Simulation summary

TiSnF₆ in Fm3̄m, no. 225 / r2SCAN with spin–orbit coupling / valence-band spin splitting: 0.00 meV / linear-in-k valence-band spin-splitting parameter: 0.00 eV Å / energy separation of the spin-split conduction bands: 0.00 meV / spin-splitting coefficient α_CB: 0.00 eV Å
CsSr₂BiO₅ in Immm, no. 71 / DFT-r2SCAN / computed spin-orbit-corrected direct band-gap energy: 1.91 eV